compound  symmetry  system  method  remark  result
MoCaBa2O6  I4/m  La substitutional on Ba, 1 in 6  r²SCAN  doubtful  largest local spin magnetic moment μ_spin 0.370 μ_B
Zr2TiHfSi4O16  C2  -  MACE-MPA-0 (machine-learned potential)  -  bulk modulus B 209 GPa
TaGaC2  R3m  (11-20) face, 3.4 Å film  GGA-PBE  -  avg. NN distance rNN 1.970 Å; film thickness measured between the outermost atomic centers 1.876 Å; shortest interatomic contact 1.952 Å
BiSb3Te6  Cm  neutral Sb interstitial, 30-atom cell  PBE+D3(BJ)  -  density of electronic states g(E) within roughly 0.4 eV on either side of the Fermi level 0.281 states/eV per atom
NbHf2CN2  P3m1  neutral native C interstitial, 24-atom cell, from the pure elements  GGA-PBEsol  -  formation energy E_f 4.26 eV
TaVSe4  P-6m2  neutral vacant Se site (next to 3 V), under -0.8% of biaxial strain in the (0001) plane, 24-atom cell  GGA-PBE  -  density of electronic states g(E) within roughly 0.4 eV on either side of the Fermi level 0.591 states/eV per atom
AlInO3  R32  neutral vacant Al site, 40-atom cell, from the pure elements  GGA-PBE  -  formation energy E_f 11.29 eV
FeSb  P63/mmc  (10-10) face, 13.7 Å film  GGA-PBEsol  -  avg. NN distance rNN 2.511 Å; film thickness measured between the outermost atomic centers 12.47 Å; shortest interatomic contact 2.427 Å